| formula | space group | method | result |
|---|---|---|---|
| YNiF6 | No. 2 | r2SCAN+U | VB1–VB2 splitting in the spin channel of the VBM 0.83 eV; separation of the valence-band edges of the two spin channels 0.79 eV |
| Cd5ZnO6 | No. 12 | r²SCAN | m_h at 29° to [100] 0.83 m0; hole effective mass at 29 degrees from the direction perpendicular to the ab plane 1.2 m0; m_h* (∥ b) 1.7 m0 |